OH-terminated α-cristobalite SiO2(101) with 4.9 single Si-OH groups per nm², band of the Si-O stretch of OH bonded to Hf and Si (one mode per cell) at the reacting site before the step O-Hf(OMe)3* + H2S → O-Hf(OMe)2(SH)* + MeOH (earlier: Hf(OMe)4 monomer binds at O-H and loses OMe as MeOH), cell covering 1.6 square nanometres by PBEsol -> mean length of the bonds involved in the stretch 1.673 Å
dimerized Si(100) slab (2×1 reconstruction, one terminal H per dimer atom), band of the C-C stretch of CH3 bonded to C (mixed with the skeletal bend at C bonded to three C and Hf; 2 modes per cell) at the reacting site after the step Si-H* + Hf(MeCp)2Me(OMe) → Si-Hf(MeCp)2(OMe)* + CH4, cell covering 1.2 square nanometres by rev-vdW-DF2 (remark: the product may have lower forms) -> mean length of the bonds involved in the stretch 1.497 Å
hydroxyl-terminated α-Al2O3(0001) (15.3 μ-OH/nm²), band of the O-H stretch of hydrogen-bonded OH bonded to two Al (the lower in wavenumber of 2 such; one mode per cell) at the reacting site after the step O-H* + SiPh(OMe)3 → O-SiPh(OMe)2* + MeOH, cell covering 1.4 square nanometres by rev-vdW-DF2 (remark: the product may have lower forms) -> mean length of the bonds involved in the stretch 0.981 Å
β-Si3N4(0001) with 6.0 NH2 and 6.0 NH per nm², band of the antisymmetric N-H stretch of weakly hydrogen-bonded NH2 bonded to Si (one mode per cell) at the reacting site after the step Ru(chd)(CO)3 → Ru(chd)(CO)2* + CO (chd = 1,3-cyclohexadiene), 1.5 nm² cell by r²SCAN+rVV10 (remark: the product may have lower forms) -> mean length of the bonds involved in the stretch 1.010 Å, longitudinal interatomic force constant (Cartesian IFC) of the bond 42.2 eV/Å², length of the H···C or H···N hydrogen bond 2.31 Å